Within LAK ΔSCF on r2SCAN geometries, a Ga atom (with a share of the trapped electrons; neighbours O at 1.91, 2.03, 2.05 and 2.19 Å; nearest metal Ga at 2.51 Å; 1.6 Å from the defect) at an O vacancy (charge 0; the missing O was bonded to 3 Ga; nearest metals Ga at 1.6 Å, Ga at 1.6 Å, Ga at 2.7 Å, Ga at 3.1 Å and Ga at 3.6 Å) in glassy Ga2O3 (remark: not checked against measurements; a learned potential made the glass) is found to have a Ga 2p XPS binding energy shift vs. the mean over Ga atoms in the defect-free film of -0.38 eV.
Within r2SCAN ΔSCF, a metal with a share of the trapped electrons at interstitial H (charge -1; with two electrons trapped on metals) in amorphous InGaZnO4 of low density (5.24 g/cm³) (remark: not checked against measurements; a learned potential made the glass; without the cell's charged background, about 0.2 eV higher per unit of positive charge; most sites include a lasting rearrangement of the glass; most sites are probably less stable than at charge +1) is found to have a Ga 2p binding energy minus its mean value in the defect-free film (averaged over 11 Ga sites) of -0.36 eV, a min. ΔBE(Ga 2p) (11 Ga sites, vs. mean Ga BE of the defect-free film) of -0.73 eV and a highest Ga 2p core-level shift among 11 Ga sites, relative to the mean Ga 2p binding energy of the defect-free film of -0.13 eV.
Cd_Ga in ZB gallium arsenide (charge -1, atom: Ga with 4 As at 2.41 to 2.47 Å, 4.0 Å from the defect) was studied in HSE06 ΔSCF on r2SCAN geometries (remark: such values missed their lab check, which had only other elements; one k-point can split like atoms by about 0.3 eV), where its ΔBE(Ga 2p) vs. defect-free bulk equals -0.28 eV.
Within LAK ΔSCF on r2SCAN geometries, a Ga atom (neighbours O at 1.83, 1.86, 2.08 and 2.11 Å; H at 1.54 Å; nearest metal In at 3.20 Å; 1.54 Å from the defect) at an O vacancy holding two H (charge 0; as two H on metals; the missing O was bonded to 1 In and 2 Ga; nearest metals Ga at 1.9 Å, Ga at 2.0 Å, In at 2.5 Å, In at 3.1 Å and In at 3.3 Å) in amorphous indium-gallium oxide (2:1 In:Ga) (remark: not checked against measurements; a learned potential made the glass) is found to have a Ga 2p XPS binding energy shift vs. the mean over Ga atoms in the defect-free film of -0.36 eV.